Calculated properties

Li$_6$S$_2$Se (space group I4/mmm), +0.75% biaxial strain in the (001) plane by r²SCAN (remark: without LO-TO splitting) => highest zone-center phonon frequency 481 cm-1
TiNbTaC3 (space group Imm2) by r²SCAN => phonon-limited resistivity at 300 K 19 μΩ cm
MgCu$_2$SiSe$_3$Te (space group Cm) by rVV10 => volume 24 Å³/atom
Ba$_4$Bi$_2$O (space group I4mm), on the lattice of Sr4Bi2O by HSE06 => calculated smallest direct gap 0.733 eV
PtCu (space group Pmma) by HSE06 => calculated band gap 0.0 eV
ordered Mg$_{1.5}$Zn$_{0.5}$SiO$_4$ (space group Cm), +1% uniaxial strain along [001] by HSE06+BSE => binding energy of the lowest direct exciton 0.666 eV, refractive index at 589 nm with excitons 1.853
Nb$_3$C$_2$ (space group R-3c) by HSE06 => lowest optical phonon at the zone centre (negative if imaginary) 149.2 cm⁻¹
AlNaRb2Cl6 (space group Fm-3m, #225) by HSEsol => calculated band gap 5.5 eV